Formula & Symmetry & Functional & Compression modulus [GPa] \\
\hline
MoTi$_3$N$_2$ & #44 & PET-MAD-S 1.6 (machine-learned potential) & 206 \\